Computed values

crystal & symmetry & case & functional & result \\
\hline
monoclinic NaAuGeSe₂ & P2/c, #13 & - & DFT (PBEsol) & minimum optical phonon frequency ω_min at the Γ point (imaginary modes negative) 37.08 cm⁻¹; mean electronic dielectric constant ε∞ 10.10; long-wavelength refractive index n∞ averaged over polarisation directions 3.178 \\
orthorhombic CdV₂O₆ (cadmium metavanadate) & Amm2, #38 & - & r2SCAN meta-GGA & minimum optical phonon frequency ω_min at the Γ point (imaginary modes negative) 41.51 cm⁻¹ \\
cubic sodium gold oxide Na₃AuO & Pm3̄m, #221 & - & WC & minimum optical phonon frequency ω_min at the Γ point (imaginary modes negative) 105.2 cm⁻¹ \\
orthorhombic molybdenum cobalt boride Mo₂CoB₂ & Immm, #71 & +1% biaxial strain in the (001) plane, other dimensions held & PET-OMAD-S (machine-learned potential) & minimum optical phonon frequency ω_min at the Γ point (imaginary modes negative) 200.3 cm⁻¹ \\